Relaxed structures from a DFT study of these cases:
- an O vacancy with added H near the interface of SiO2 on relaxed Si0.25Ge0.75(001)
- an O vacancy near the interface of SiO2 on relaxed Si0.25Ge0.75(001)

They can include metastable forms and reference structures, such as a clean host or a free molecule. Learned potentials proposed many of the starting structures, and made any amorphous part.

A periodic cell (Ge70H5O71Si66, charge -1), relaxed in r2SCAN:
212
Lattice="11.2212 0 0 0 11.2212 0 0.0683 0.5976 30.4881" pbc="T T T"
O 10.588 5.562 0.096
O 11.154 0.304 0.355
O 5.393 9.307 0.438
O 3.593 11.132 0.419
Ge 6.697 1.173 0.485
Ge 1.693 7.422 0.489
Si 4.816 4.832 0.706
Si 6.699 6.399 0.729
Si 0.987 1.482 0.792
Si 10.103 10.364 0.843
Si 9.64 4.497 0.879
Si 5.897 8.387 1.709
Si 2.785 0.381 1.804
Ge 5.693 2.939 1.912
Ge 2.932 5.818 1.877
Ge 8.361 0.188 2.033
Ge 0.126 8.641 1.972
Ge 11.068 3.038 2.087
Ge 8.331 5.756 2.321
Ge 4.199 1.603 3.318
Ge 1.475 4.402 3.327
Ge 4.326 7.271 3.286
Ge 7.065 9.822 3.324
Ge 1.613 10.03 3.312
Ge 9.887 7.266 3.427
Ge 9.738 1.598 3.513
Ge 7.036 4.19 3.582
Ge 0.066 0.136 4.746
Si 2.942 8.626 4.749
Ge 5.61 11.31 4.693
Si 2.853 3.002 4.75
Ge 5.599 5.745 4.791
Ge 0.057 5.78 4.783
Si 8.502 8.61 4.826
Si 8.463 2.94 4.986
Ge 1.468 1.591 6.137
Ge 1.504 7.22 6.128
Ge 7.026 1.487 6.194
Si 4.204 4.358 6.17
Si 9.887 4.376 6.208
Ge 7.096 7.16 6.151
Si 4.259 9.972 6.164
Si 9.886 9.976 6.171
Ge 5.665 8.586 7.544
Ge 2.876 0.154 7.559
Ge 0.059 2.979 7.574
Ge 5.617 2.958 7.56
Ge 2.855 5.766 7.566
Ge 8.494 5.758 7.595
Ge 0.061 8.592 7.567
Ge 8.495 11.34 7.584
Ge 4.238 1.574 9.027
Ge 9.876 1.567 8.999
Ge 7.082 4.323 9
Ge 1.476 4.351 9.009
Ge 4.258 7.186 8.984
Ge 9.877 7.188 9.022
Ge 7.09 9.94 9.002
Ge 1.487 9.965 9.017
Si 2.871 2.988 10.416
Si 8.506 2.954 10.395
Ge 0.05 5.732 10.419
Ge 5.642 5.745 10.392
Si 2.898 8.575 10.407
Si 8.472 8.579 10.404
Ge 0.058 11.372 10.43
Ge 5.676 11.359 10.409
Ge 1.497 1.598 11.825
Ge 7.12 1.57 11.798
Si 9.871 4.315 11.778
Si 4.239 4.363 11.784
Ge 1.513 7.142 11.79
Ge 7.068 7.174 11.782
Si 4.28 9.95 11.775
Si 9.842 9.954 11.755
Ge 5.672 3.015 13.144
Ge 8.47 5.705 13.133
Ge 11.228 8.539 13.093
Ge 0.066 3.012 13.245
Ge 5.634 8.567 13.218
Ge 8.514 11.339 13.216
Ge 2.956 11.378 13.177
Ge 2.891 5.715 13.268
Ge 1.445 9.933 14.44
Ge 9.88 7.079 14.54
Ge 4.348 1.628 14.617
Ge 9.876 1.587 14.648
Ge 7.025 4.425 14.626
Ge 7.126 9.892 14.643
Ge 4.244 7.18 14.716
Ge 1.529 4.301 14.775
Si 8.411 2.996 15.955
Si 8.565 8.468 15.977
Si 2.713 8.583 15.974
Ge 0.138 11.344 15.95
Ge 5.768 11.368 16.017
Ge 0.06 5.804 16.104
Si 3.034 2.964 16.153
Ge 5.702 5.851 16.184
Si 2.071 0.956 17.09
Si 10.352 9.519 17.111
Ge 3.763 10.416 17.061
Si 0.855 7.798 17.276
Si 7.153 1.602 17.366
Ge 9.752 4.35 17.421
Si 7.246 7.251 17.561
Si 4.334 4.651 17.785
H 10.653 3.341 18.153
O 8.351 0.95 18.333
O 2.744 4.806 18.404
O 6.557 8.458 18.506
H 3.972 10.093 18.539
Si 5.503 2.78 18.61
O 9.9 10.002 18.628
O 1.798 0.914 18.743
H 4.83 5.745 18.726
O 1.012 7.584 18.922
O 4.236 1.802 19.005
Si 8.613 5.831 18.982
Si 8.99 11.111 19.375
O 9.776 6.798 19.648
Si 2.821 1.645 19.763
Si 2.063 4.557 19.841
O 0.56 5.156 19.854
O 6.294 3.019 20.029
Si 0.138 6.718 19.981
Si 6.673 9.135 19.967
O 7.724 10.353 20.055
O 2.058 2.995 20.199
O 7.907 5.073 20.265
O 9.951 0.625 20.484
O 5.228 9.68 20.504
Si 6.686 4.265 20.958
O 7.146 7.984 21.03
O 3.179 0.877 21.128
O 2.798 5.248 21.101
O 5.426 5.25 21.123
O 3.994 7.501 21.244
O 0.453 7.255 21.479
Si 4.105 5.952 21.679
Si 4.419 8.975 21.73
Si 10.544 11.466 21.95
O 3.118 9.78 22.23
O 9.981 9.973 22.201
O 0.934 11.4 22.192
O 7.052 3.593 22.388
Si 2.547 11.299 22.36
Si 6.902 7.966 22.629
O 5.515 8.771 22.937
O 9.945 1.264 23.05
Si 0.413 6.967 23.061
O 6.841 6.444 23.153
O 4.108 5.822 23.297
O 10.944 5.54 23.371
O 8.104 8.637 23.427
Si 9.6 9.171 23.535
O 3.101 0.655 23.777
O 1.861 7.043 23.763
O 10.711 8.055 23.807
O 5.231 2.223 23.923
Si 6.613 3.065 23.851
O 7.733 2.013 24.352
Si 9.346 1.975 24.366
O 9.864 3.48 24.387
Si 3.128 6.346 24.467
Si 10.101 5.03 24.649
Si 7.12 5.905 24.656
Si 4.114 1.421 24.786
O 6.522 4.399 24.792
O 9.557 10.13 24.802
O 8.719 5.838 24.863
O 2.715 5.079 25.368
O 3.875 7.427 25.411
O 3.247 2.516 25.593
O 9.821 1.255 25.742
O 6.464 6.979 25.692
O 4.778 11.646 25.905
O 10.966 5.21 25.997
Si 10.193 10.929 26.009
O 0.587 10.748 26.082
Si 3.217 3.922 26.365
Si 5.14 7.625 26.403
O 5.21 9.2 26.802
O 4.647 4.267 27.032
Si 4.515 10.631 27.16
O 2.907 10.479 27.309
O 9.576 10.317 27.377
Si 1.413 11.033 27.454
O 2.205 3.822 27.596
Si 10.741 5.113 27.583
O 1.285 1.388 27.741
O 4.961 6.777 27.776
O 9.242 5.624 27.944
O 10.946 3.585 28.127
Si 5.225 5.226 28.19
O 6.794 4.835 28.3
O 0.609 6.105 28.273
Si 1.171 2.868 28.354
O 5.04 11.181 28.616
Si 10.318 9.76 28.701
O 0.657 10.239 28.65
O 10.368 8.161 28.865
Si 8.072 5.475 29.047
Si 0.204 7.087 29.503
O 4.525 5.002 29.632
H 7.465 2.319 29.734
O 7.55 6.874 29.73
O 1.564 2.814 29.913
O 9.514 10.379 29.951
O 8.659 4.504 30.228
Si 5.115 11.346 30.257
H 2.76 9.043 30.438
